DFT results

LAK on r²SCAN geometries predicts that an O atom (bonded to 1 In, 1 Ga and 1 Zn; to 1 In, 1 Ga and 2 Zn without the defect; 2.56 Å from the defect) at an O vacancy (charge +2; the missing O was bonded to 1 In, 1 Ga and 1 Zn; nearest metals Zn at 2.3 Å, In at 3.3 Å, Ga at 3.3 Å and In at 3.6 Å) in a-InGaZnO4 (low density, 4.75 g/cc) (remark: such values missed their lab check; a learned potential made the glass) has a C_Q(¹⁷O) of -3.23 MHz.
rev-vdW-DF2//r²SCAN+rVV10 predicts that the reaction O-H* + Ru(acac)3 → O-Ru(acac)2* + Hacac (Ru(acac)3 = tris(acetylacetonato)ruthenium) at a full inhibitor layer of (dimethylamino)trimethylsilane (bound by SiMe3(NMe2) + H* → SiC3H9* + C2H7N; 0.7 per nm²) on methylated a-SiO2 (SiOCH model) with 2.8 Si-CH3 and 1.4 OH per nm² (simulation cell cross-section 1.45 nm²) (remark: not checked against measurements; an unconfirmed saddle; one patch of a glass that a learned potential made; the slab may have a lower form) has an energy of the transition state with respect to the separated reactants of 0.83 eV.
rev-vdW-DF2//r²SCAN+rVV10 gives the reaction HfCp2Cl2 → C10H9Cl2Hf* + H* (by C-H scission; HfCp2Cl2 = dichlorobis(cyclopentadienyl)hafnium) at a full inhibitor layer of aniline (bound by aniline → C6H6N* + ½ H2; 1.9 per nm²) on bare Ru(0001) (1.57 nm² cell) (remark: not checked against measurements) an energy of the transition state with respect to the separated reactants of -0.28 eV, an Ea from the adsorbed state of 0.54 eV, an ETS(inhibited) − ETS(uninhibited), each at its best site of 1.32 eV and an adsorbed-product state energy with respect to the isolated reactants of -0.76 eV.
rev-vdW-DF2//r²SCAN+rVV10 predicts that amorphous HfO2 with 6.7 OH per nm², after adsorbing 5.0 HF per nm² (1.20 nm² cell) (remark: a rebuilt layer, which a real surface needn't reach; one patch of a glass that a learned potential made) has a shift of the vacuum level from the unmodified surface, relative to the potential deep in the slab of 0.57 eV.
optB88-vdW//rev-vdW-DF2 predicts that Mo(PhEt)2 adsorbed on Mo(110) precovered with 4.6 NH per nm² (1.75 nm² cell, PhEt: ethylbenzene) (remark: the same calculation in rev-vdW-DF2 missed its lab check on clean surfaces) has an E_ads (negative if bound) of -1.12 eV and a change in adsorption energy relative to the clean surface (positive = weaker binding) of 0.99 eV.
rev-vdW-DF2 gives CH3/W(110) (cell cross-section 1.14 nm^2) an average chemisorption or physisorption energy per adsorbate at 12.3 per nm², negative if bound of -1.72 eV.
RPBE//rev-vdW-DF2 predicts that splitting of chemisorbed SiFI3 into adsorbed SiI3 and a fluorine adatom on Si-terminated NiSi2(111) (remark: the path may rise further; only an estimate, as no saddle converged; the reactant is unbound in this method, so this means little) has an Ea from the adsorbed reactant of 0.45 eV.
r²SCAN+rVV10 predicts that the band of the C-H stretch of CH3 bonded to N (the 2nd highest in wavenumber of 4 such; one mode per cell) at the reacting site after the step N-H* + Hf(NEtMe)4 → N-Hf(NEtMe)3* + HNEtMe on β-Si3N4(0001) with NH2 and NH coverages of 6.0 and 6.0 nm⁻² (supercell cross-section 1.5 nm²) (remark: not checked against measurements; the product may have lower forms) has an IR intensity per cell with the field normal to the surface of 2.1 km/mol.
ωB97M-V//ωB97X-D3(BJ) gives the gas-phase DEA reaction CaH2 + e⁻ → CaH + H⁻ (remark: not checked against measurements) a thermochemical onset at 0 K of 1.92 eV.
r²SCAN predicts that Be_Si in diamond cubic Si [Fd-3m] (remark: may be far off, from a poor partition) has a net atomic charge of Be from Bader analysis, defect charge state -1 of 1.46 e and a net atomic charge of Be from Bader analysis, defect charge state -2 of 1.47 e.
scalar-relativistic ωB97M-V predicts that a pair of neutral B and Ge atoms in vacuum (ΔE = E_pair − ΣE_atom, lowest electronic state identified) (remark: not checked against measurements) has an interaction energy at a separation of 0.1 Å of 11158.9 eV, an interaction energy at a separation of 0.125 Å of 7735.7 eV, an interaction energy at a separation of 0.15 Å of 5591.6 eV, an interaction energy at a separation of 0.2 Å of 3172.7 eV, an interaction energy at a separation of 0.25 Å of 1967.6 eV and an interaction energy at a separation of 0.3 Å of 1314.4 eV.